DFT results

Task: estimate the mBJ result for KBiO2 (R-3m, no. 166).
Answer: conduction-band effective mass 0.45 mₑ

Task: estimate the GFN1-xTB (tight binding) result for Ge7Si5 (Cm, no. 8) (remark: doubtful).
Answer: conduction-band effective mass 0.34 mₑ

Q: What does DFT (PBEsol) give for In2GaAlN4 (P3m1, no. 156)?
A: The conduction-band effective mass is 0.09 mₑ.

Q: What does DFT (PBEsol) give for Sc2InAlN4 (R3m, no. 160) (+1.5% biaxial strain parallel to (0001))?
A: The conduction-band effective mass is 0.45 mₑ.

Task: estimate the DFT (PBEsol) result for monoclinic HfO2.
Answer: conduction-band effective mass 1.25 mₑ

Q: What does PBE+D3 give for SrCaSn2O6 (Fm-3m, no. 225) (P = 5 GPa)?
A: The conduction-band effective mass is 0.18 mₑ.

Q: What does DFT (PBEsol) give for Na3SbS3 (R3c, no. 161) (P = 6 GPa)?
A: The conduction-band effective mass is 0.72 mₑ.

Q: What does DFT (r2SCAN) give for Ba2TiSnO6 (P4/mmm, no. 123) (+2% biaxial strain parallel to (110))?
A: The conduction-band effective mass is 0.39 mₑ.

Task: estimate the DFT-LDA result for Y2Al5N7 (R-3m) (on the lattice of Y2Sc5N7).
Answer: conduction-band effective mass 0.43 mₑ

Task: estimate the DFT (PBE) result for Sn3SiC4 (P-43m) (remark: doubtful: the k-points may have missed a band edge, or a crossing of bands).
Answer: conduction-band effective mass 0.64 mₑ

Q: What does DFT (r2SCAN) give for Pb2ScTaO6 (P4/mmm, no. 123) (remark: doubtful)?
A: The conduction-band effective mass is 0.47 mₑ.

Task: estimate the LAK result for Ba2TiZrO6 (P4/mmm, no. 123) (uniaxial [100] strain of +2%).
Answer: conduction-band effective mass 0.70 mₑ

Task: estimate the rev-vdW-DF2 result for ordered InSe0.5S0.5 (Pnma, no. 62).
Answer: conduction-band effective mass 0.09 mₑ

Q: What does DFT-LDA give for Al2InGaO6 (P-3m1, no. 164)?
A: The conduction-band effective mass is 0.29 mₑ.

Task: estimate the DFT (PBE) result for Ca2BiTaO6 (I4/m, no. 87) (at the lattice parameters of Pb2BiTaO6).
Answer: conduction-band effective mass 0.64 mₑ

Task: estimate the DFT-LDA result for SnO2 (P6322).
Answer: conduction-band effective mass 0.48 mₑ
In the lab, SnO2 (P42/mnm) shows an electron mass of 0.3 m_e (density-of-states).

Task: estimate the DFT (r2SCAN) result for ScGe2SbTe5 (P3m1, no. 156).
Answer: conduction-band effective mass 0.21 mₑ

Q: What does DFT (PBEsol) give for MgAg2SiS4 (P1, no. 1)?
A: The conduction-band effective mass is 0.22 mₑ.

Q: What does rev-vdW-DF2 give for ilmenite CdTiO3?
A: The conduction-band effective mass is 2.08 mₑ.

Task: estimate the DFT-LDA result for LiAuI4 (P21/c) (+1.5% biaxial strain in the (001) plane).
Answer: conduction-band effective mass 0.52 mₑ

Task: estimate the revTPSS result for Li2GeTeO6 (R3, no. 146).
Answer: conduction-band effective mass 0.51 mₑ

Task: estimate the WC result for CuAlC2O6 (R-3, no. 148).
Answer: conduction-band effective mass 1.21 mₑ

Q: What does DFT (PBEsol) give for Zn2ZrTiO6 (C2/m, no. 12) (+1% biaxial strain parallel to (001))?
A: The conduction-band effective mass is 1.14 mₑ.

Task: estimate the DFT (r2SCAN) result for CuAlTi2O6 (R3, no. 146) (-2.25% biaxial strain parallel to (0001), zero out-of-plane strain) (remark: doubtful).
Answer: conduction-band effective mass 2.90 mₑ